{"compound": "monoclinic IGZO", "space_group": "#10", "system": "defect pair of Al substituting for Ga and an O self-interstitial, Ga and Zn ordered in rows, charge +2, atom: Al with 5 O at 1.77 to 1.99 Å, part of the defect", "method": "PBEsol ΔSCF on r²SCAN geometries", "remark": "such values missed their lab check, which had only other elements", "Al 2p binding energy minus that of aluminum substituting for gallium in charge state 0 [eV]": 1.08}
{"compound": "wurtzite AlN", "space_group": "P63mc", "system": "Cd on Al's site, charge -1, atom: Al with 4 N at 1.83 to 1.91 Å, 3.1 Å from the defect", "method": "r²SCAN ΔSCF", "remark": "such values missed their lab check, which had only other elements", "Al 2p binding energy shift with respect to the pristine bulk [eV]": -0.67, "initial-state component of the aluminum 2p XPS chemical shift, referenced to the defect-free host [eV]": -0.66, "screening contribution to the Al 2p binding-energy shift with respect to the pristine crystal [eV]": -0.01}
{"compound": "amorphous Al2O3 capacitor with TiN(001) electrodes and 5.2 excess O atoms per nm²", "system": "Al atom (bonded to 1 H at 1.68 Å and 3 O at 1.74 to 1.80 Å; bonded to the added H; 2.8 Å into the amorphous Al2O3 from the electrode's outer plane) at H on O's site (1.8 Å into the amorphous Al2O3 from the electrode's outer plane) in a stack", "method": "r²SCAN ΔSCF", "remark": "atoms' shifts narrowly missed their lab check; one small model of the interface; the stack has a lower, rebuilt form; the shift's zero is unsure by a few tenths of an eV; the frozen core made Al's shifts 12% off in test molecules", "Al 2p core-level shift relative to the mean binding energy 3 to 5.5 Å from the metal in defect-free amorphous Al2O3 [eV]": -0.10}
{"compound": "amorphous Al2O3/amorphous In3GaZn2O8 heterostructure", "system": "Al atom (bonded to 4 O at 1.72 to 1.84 Å; 2.1 Å from the defect's centre; 1.9 Å into the amorphous Al2O3 from the interface) at an O vacancy (charge 0; 0.1 Å into the amorphous In3GaZn2O8 from the interface) in a stack", "method": "r²SCAN ΔSCF on HSE06 geometries", "remark": "atoms' shifts narrowly missed their lab check; one small model of the interface; not converged with the cell's size; the frozen core made Al's shifts 12% off in test molecules", "Al 2p chemical shift relative to the same atom in the absence of the defect [eV]": 0.46}
{"compound": "alpha-aluminium oxide", "system": "defect pair of Zr substituting for Al and H at an interstitial site, charge 0, atom: Al with 1 H at 1.79 Å and 6 O at 1.89 to 2.05 Å, 1.8 Å from the defect", "method": "PBEsol ΔSCF on r²SCAN geometries", "remark": "such values missed their lab check, which had only other elements", "Al 2p binding energy shift with respect to the pristine bulk [eV]": 0.08}
{"compound": "amorphous HfO2/amorphous Al2O3 heterostructure", "system": "Al atom (bonded to 4 O at 1.74 to 1.75 Å; 5.6 Å into the amorphous Al2O3 from the interface) in a stack", "method": "PBEsol ΔSCF on HSE06 geometries", "remark": "atoms' shifts narrowly missed their lab check; one small model of the interface; the frozen core made Al's shifts 12% off in test molecules", "Al 2p binding energy shift relative to the average inside the amorphous Al2O3 [eV]": -0.24, "initial-state (IS) term of the Al 2p core-level shift (CLS) with the mean line inside the amorphous Al2O3 taken as zero [eV]": -0.29, "final-state contribution to the Al 2p core-level shift relative to the mean line inside the amorphous Al2O3 [eV]": 0.05}
{"compound": "amorphous Al2O3 on SnO(001)", "system": "Al atom (bonded to 4 O at 1.74 to 1.78 Å; 6.4 Å into the amorphous Al2O3 from the interface) in a stack", "method": "HSE06 ΔSCF on HSE06+D3(BJ) geometries", "remark": "atoms' shifts narrowly missed their lab check; one small model of the interface; the frozen core made Al's shifts 12% off in test molecules", "Al 2p binding energy shift relative to the average inside the amorphous Al2O3 [eV]": -0.31}
{"compound": "amorphous Al2O3 on β-Ga2O3(-201)", "system": "Al atom (bonded to 4 O at 1.77 to 1.85 Å; 3.9 Å into the amorphous Al2O3 from the interface) in a stack", "method": "PBEsol ΔSCF on HSE06 geometries", "remark": "atoms' shifts narrowly missed their lab check; one small model of the interface; the glass has partly ordered; the frozen core made Al's shifts 12% off in test molecules", "Al 2p binding energy shift relative to the average inside the amorphous Al2O3 [eV]": 0.24, "initial-state (IS) term of the Al 2p core-level shift (CLS) with the mean line inside the amorphous Al2O3 taken as zero [eV]": 0.26, "final-state contribution to the Al 2p core-level shift relative to the mean line inside the amorphous Al2O3 [eV]": -0.02}